DFT results

The Na_In defect in InAl3As4 in P-43m (atomically ordered alloy) was studied in HSE06 (remark: not converged with the cell's size), where its PL FWHM (300 K, electron capture, initial charge -1) equals 0.34 eV.
Interstitial Ta in HfSiO4 in I41/amd was studied in DD-RSH-CAM (remark: a lower state may be missing; this method missed its lab check on levels), where its full width at half maximum of the emission band at room temperature for hole capture at charge +2 equals 0.70 eV.